Computed values

At the DFT-r2SCAN level, an In atom (bonded to 5 O at 2.05 to 2.24 Å) (the lower in coupling of 2 such) in low-density a-InGaZnO4 model with ρ = 4.75 g·cm⁻³ (defect-free, melt-quenched sample 3) (remark: such values missed their lab check, which had only other elements; a learned potential made the glass) shows a quadrupole coupling constant C_Q of ¹¹⁵In of -212 MHz and a η_Q of 0.63.
According to transition-state theory on r2SCAN+rVV10 (no better than guessing on published processes), the initial uptake of MoF6 with no inhibitor on bare Mo(110) versus AlN(0001), with NH2 on three in four of the top Al atoms and NH3 on the rest (precursor at 10 Pa) (remark: this method missed its lab check on sticking probabilities; first steps on ideal surfaces, not a film's selectivity; this approach missed its lab check on selectivity; uptake on AlN may be too low; uptake on Mo(110) may be too high) has a log10 of the uptake rate ratio of Mo(110) to AlN at 250 °C of 4.5, a log10 of the uptake rate ratio of Mo(110) to AlN at 400 °C of 4.5 and a log10 of the uptake rate ratio of Mo(110) to AlN at 550 °C of 4.5.
According to r2SCAN on HSE06 geometries, Al on Si's site next to a vacancy of N in Si2N2O [Cmc21] (charge -1, spin 1/2, about C1 symmetry, nucleus: O with 2 Si at 1.62 to 1.65 Å, 1.65 Å from the atom with the most spin) (remark: in a test radical the isotropic part was over 25% off the all-electron value) has a ¹⁷O hyperfine coupling (A_xx + A_yy + A_zz)/3 of -28.6 MHz and a ¹⁷O dipolar hyperfine coupling T (A∥ = a_iso + 2T) of -5.96 MHz.
At the ωB97M-V//r2SCAN+rVV10 level, the reaction [C2H2N3]* + Ru(tmm)(CO)3 → [C2H2N3]Ru(tmm)(CO)2* + CO (Ru(tmm)(CO)3 = tricarbonyl(trimethylenemethane)ruthenium) at a full inhibitor layer of 1,2,4-triazole (bound by triazole + OH* → C2H2N3* + H2O; 3.4 per nm²), less one molecule per cell, on amorphous SiO2 film surface with an areal OH density of 4.1/nm² (supercell area of 1.45 nm²) (remark: not checked against measurements; from a constrained structure, not a true saddle; one patch of a glass that a learned potential made; the slab has a lower form) shows an E_TS − E(separated reactants) of 1.36 eV and a barrier height measured from the adsorbed state of 2.06 eV.
At the r2SCAN+rVV10 level, Si(111) with one H on every top Si atom after H→Br exchange of 0.9 per nm² (cell area 1.15 nm²) shows a mean Bader charge per added bromine atom bonded to 1 Si of -0.69 e and a d(Br-Si), mean for added Br bonded to 1 Si of 2.257 Å.
According to ωB97M-V//ωB97X-D3(BJ), the gas-phase dissociation GaH(NMe2)2 → GaH(NMe2) + NMe2 (remark: not checked against measurements) has a 0 K bond dissociation energy of 3.18 eV.
At the r2SCAN-D4/SMD//B3LYP-D4 with 12 explicit outer waters level, H⁺ release on reaction of aqueous [Ge(HPO4)(OH)3]⁻ with H2O to form [Ge(HPO4)(OH)4]²⁻ (ligand, in any protonation state: phosphate) (remark: the same calculation in ωB97M-V/SMD missed its lab check; the method's mean absolute error on like measurements is 2.6 log units) shows an acid ionization constant (pK_a) at 25 °C of 4.4.
According to binary-encounter-Bethe (BEB) theory on Hartree-Fock orbitals with an ωB97M-V threshold, gaseous EtCpH (name: 1-ethylcyclopentadiene) (remark: not checked against measurements) has a total EI cross section (70 eV) of 16.4 Å², a total EI cross section (100 eV) of 16.0 Å², a total EI cross section (200 eV) of 12.6 Å², a total EI cross section (500 eV) of 7.38 Å² and a total EI cross section (1000 eV) of 4.46 Å².
At the rev-vdW-DF2 level, the reaction Mo(PhEt)* + O* → Mo* + cyclo[C(CH2CH3)(O)CHCHCHCHCH]* on Mo(321) (PhEt: ethylbenzene) (remark: this method puts whole depositions too far uphill) shows a ΔE_r (each adsorbed species calculated separately) of 1.69 eV.
At the DFT (LDA) level, cubic zinc-blende AlN with 16.7% of the cations substituted by Ca and 16.7% by Ti (stress-free, Al32Ca8Ti8N48 SQS supercell, one configuration) (remark: not checked against measurements) shows an a-axis lattice constant of 4.505 Å.
According to PBEsol on r2SCAN+rVV10 geometries, Hf_Ti substitutional defect at the 180° DW on (100) in tetragonal BaTiO3 (a and b constrained to SrTiO3 substrate values, total defect charge q = 0, defect at x, y, z = (0.5, 0.5, 0.5) in the non-polar parent phase cell, one per 65 Å² of wall area, no bowing or kinks during wall motion) (remark: not checked against measurements) has a migration barrier for the domain-wall step through the defect, easier direction of 0.176 eV, an energy barrier for the domain wall to step through the defect in the harder direction of 0.176 eV, an overall migration barrier of the domain wall past the defect in the easier direction of 0.333 eV, an overall activation energy for the domain wall to cross the defect, harder direction of 0.333 eV and a clean-wall barrier for an equal wall area of 0.307 eV.
According to optB88-vdW//rev-vdW-DF2, the reaction CH3NH2* → CH3NH* + H* on Ni/Si-terminated NiSi(111) (remark: the same calculation in rev-vdW-DF2 missed its lab check) has an E_TS − E_IS, with the adsorbed reactant as initial state of 0.78 eV and a transition-state energy referenced to the vapour-phase reactant of -0.67 eV.
At the transition-state theory on HSE06-D3(BJ)//r2SCAN+rVV10 with a ωB97M-V cluster correction level, the reaction Si (second layer) + Ge (top layer) → Si (top layer) + Ge (second layer) (direct exchange between the top two layers; the two bonded atoms swap places directly, with no adatom or vacancy to help) on H-passivated Ge(001)-(2×1) (surface supercell of 2.56 nm²) (remark: not checked against measurements) shows a log10[k(300 °C)/s⁻¹] of -14.2, a log10[k(400 °C)/s⁻¹] of -10.0 and a log10[k(500 °C)/s⁻¹] of -6.9.
According to HSE06 ΔSCF on r2SCAN+rVV10 geometries, a C atom (in C5H7O2; bonded to H and 2 C) of reacted acetylacetone (enol) (split into C5H7O2 (on Al) and H (on O)) on bare α-Al2O3 (0001) substrate (adsorption density 0.73 nm⁻²) (remark: not checked against measurements; other products may be lower) has a C 1s core-level shift with respect to the C bound to H and 2 C atoms in gaseous Hacac of -0.32 eV.
According to ωB97M-V/SMD//B3LYP-D4, the conversion of HF and Si(NH2)3(SiH3) to SiF(NH2)3 and SiH4 in an aqueous medium (1 M in pure H2O, no dissociation, no explicit solvent waters) (remark: checked against only a few measurements; the continuum hydrates HF too weakly) has a G(products) − G(reactants) at 25 °C of -174.0 kJ/mol and an electronic energy of reaction of -168.0 kJ/mol.
At the ωB97M-V//ωB97X-D3(BJ) level, the gas-phase dissociative ionization e⁻ + Ti(vinyl)(OMe)3 → Ti(OMe)3⁺ + C2H3 + 2 e⁻ (remark: not checked against measurements) shows a thermochemical onset at 0 K of 9.43 eV.
At the DFT-r2SCAN level, the coherent twin interface on the (111) plane in cubic AlAs [F-43m] (rotation-type twin, normal tensile strain ε_⊥ = 3%, enthalpy at the fixed stress of that strain) (remark: not checked against measurements) shows a planar fault energy of 7.6 mJ/m².
At the HISS level, N on O's site in amorphous In-Ga-Zn oxide (In:Ga:Zn = 4:1:1) (at an O site originally bonded to In at 2.12 Å, In at 2.15 Å, In at 2.17 Å, In at 2.20 Å) (remark: a learned potential made the glass; not checked against measurements, and a related check on crystals missed; a single hole may be bound too weakly; one site in one model) shows an effective correlation energy U of -0.57 eV.
At the rev-vdW-DF2//r2SCAN+rVV10 level, the reaction ZnCl2(PMe3)* + PMe3(g) → ZnCl2(PMe3)2* at a top Zn atom (originally bonded to 3 O) on clean wurtzite ZnO(10-10) surface (cell area 1.34 nm²) (remark: not checked against measurements; a state may be metastable) shows a reaction energy ΔE for taking up the ligand of -1.11 eV.
According to LAK on r2SCAN geometries, an H atom (neighbours Ga at 1.59 Å (which has 4 O); nearest O at 2.51 and 2.52 Å) at an O vacancy holding two H (charge 0; as two H on metals; the missing O was bonded to 1 In and 3 Ga; nearest metals Ga at 2.1 Å, Ga at 2.1 Å, In at 2.3 Å, Ga at 2.8 Å and In at 3.5 Å) in amorphous In-Ga-O with In:Ga = 1:5 (remark: such values missed their lab check, which had only other elements; a learned potential made the glass) has a ²H C_Q of 0.066 MHz and a η_Q of 0.06.
According to PBEsol ΔSCF on r2SCAN+rVV10 geometries, a C atom (bonded to 3 H and Si; one of 6 alike) of intact adsorbed SiMe3(NHSiMe3) on hydroxylated monoclinic ZrO2(-111), with 4.5 bridging OH per nm² (coverage 0.75 per nm²) (remark: its lab check passed, but had no case like this; a bond of the surface opens) has a C 1s BE (vs. E_vac of the adsorbate-free surface, one-point calibration to experiment) of 289.23 eV.
At the rev-vdW-DF2//r2SCAN+rVV10 level, the reaction [CH2S]H* + RuO4 → [CH2S]ORuO2(OH)* at a full inhibitor layer of methanethiol (bound by MeSH → CH3S* + ½ H2; 6.1 per nm²) on Cu(111) (clean surface) (supercell area of 1.48 nm²) (remark: not checked against measurements; the adsorbed precursor is ionized, so this holds only at about one per cell) shows a barrier height measured from the adsorbed state of 1.06 eV.
At the DFT-HSE06 level, interstitial molybdenum in cuprite Cu2O (remark: this charge state isn't settled) shows a closest molybdenum–oxygen distance, charge state 0 of 1.82 Å.
According to r2SCAN+rVV10, an O vacancy near the interface of the (001) face of monoclinic HfO2 on amorphous SiO2 (2.2 Å into the amorphous SiO2 from interface 1, total charge 0, reaction: among the atoms of Si-Si + a free H atom, a step that breaks Si-Si and Si-O and forms Si-H) (remark: one path at one site in one model; a more direct path may be much lower; the start is hardly a minimum; not checked against measurements) has a forward reaction barrier of 0.03 eV.
At the transition-state theory on optB88-vdW//r2SCAN+rVV10 level, the reaction HfCp2Cl2 → Hf(C5H5)2Cl* + Cl* (HfCp2Cl2 = dichlorobis(cyclopentadienyl)hafnium) on amorphous Ta2O5 film surface with an areal OH density of 4.7/nm² (1.27 nm² periodic slab, gas held at 10 Pa) (remark: r2SCAN+rVV10 missed its lab check on sticking probabilities; one patch of a glass that a learned potential made; the slab has a lower form) shows a log k (base 10, k in s⁻¹) for the surface reaction from the adsorbed state at 250 °C of 7.0.
At the r2SCAN+rVV10 level, lithium and indium co-doped ZnO, hexagonal BN-like polymorph with planarity enforced, 8.33% and 8.33% of cation sites respectively (stress-free, Zn40Li4In4O48 SQS supercell, one configuration) shows a CN_eff(Zn) of 4.3, a mean bond distance of Zn to its bonded neighbours of 2.021 Å, a CN_eff(Li) of 4.1, a mean bond distance of Li to its bonded neighbours of 2.045 Å, a CN_eff(In) of 4.8 and a mean bond distance of In to its bonded neighbours of 2.095 Å.
According to DFT-r2SCAN, a Ga atom (bonded to 4 O; 2.79 Å from the defect) at interstitial H (charge -1; as a hydroxyl; nearest metals Zn at 2.4 Å, In at 2.7 Å, In at 2.8 Å, Ga at 2.8 Å and Ga at 3.0 Å) in In-Ga-Zn oxide (amorphous, 1:3:2 metal atomic ratio) (remark: not checked against measurements; a learned potential made the glass; it may ionize in a larger cell; metals trap two of the electrons, and in HSE06 such forms are almost never as stable as charge +1; without the cell's charged background, about 0.2 eV higher per unit of positive charge; with the core hole its sign may differ) has a Ga 1s XPS binding energy shift (initial-state approximation) referenced to the mean of all Ga sites in the defect-free film of 0.39 eV and a Ga 1s binding energy shift in the initial-state approximation, relative to the same atom without the defect of -0.03 eV.
At the DFT-r2SCAN level, the C11b-phase MoSi2 bicrystal boundary of symmetric tilt type, with grain boundary plane (111) and rotation axis [1-10] shows a radius of the largest sphere that contains no nucleus of 2.23 Å.
At the PBEsol on rescaled r2SCAN geometries level, an unsupported 1.29-nm-thick nanosheet with (100) faces, made of cubic AlNi [Pm-3m] (thickness 9 atomic layers, two Al-terminated surfaces, plus an ordered top-side H adlayer, areal density 6.1 at./nm², T = 300 K, I ∥ [010]) (remark: not checked against measurements) shows a ballistic conductance divided by width (G_b/W) of 14.1 G₀/nm, a Sharvin conductance per unit area of 0.846 ×10¹⁵ S/m², a (G_bal/A)/(G_bal/A)_bulk of 0.850, a conductivity normalised by its bulk value at the same constant τ of 0.749 and a ballistic conductance normalised by that of the bare film for the same transport direction of 0.884.
According to r2SCAN+rVV10 on rescaled rev-vdW-DF2 geometries, one gallium atom incorporated on the cobalt sublattice of CoSi at 4.3 Å below the Co/Si-terminated (100) face (remark: the same calculation in rev-vdW-DF2 missed its lab check on pure metals; the slab may have a lower magnetic state; the clean slab may be magnetic) has a substitution energy of Ga for Co (Ga referenced to gas-phase GaH3 minus 3/2 H2, Co to ferromagnetic bulk Co) of 0.93 eV.
According to optB88-vdW//rev-vdW-DF2, Ru(0001) with adsorbed CH3C(C)CHCCH3 (remark: the same calculation in rev-vdW-DF2 missed its lab check) has a formation energy referenced to gas-phase CH4 and H2 of 4.20 eV.
At the PBE0-D3(BJ)//ωB97X-D3(BJ) level, dissociative electron ionisation of an isolated SiClBr2I molecule giving neutral SiBr2I, Cl⁺ and 2 outgoing electrons (remark: not checked against measurements) shows a thermochemical onset at 0 K of 17.28 eV.